Task: estimate the PBE result for Re2S3Se (P3m1) (on the lattice of W2S3Se).
Answer: density of electronic states g(E) within roughly 0.2 eV on either side of the Fermi level 0.789 states/eV per atom, spin polarization near E<sub>F</sub> 17.74 % and highest spin moment of any atom 0.378 Bohr magnetons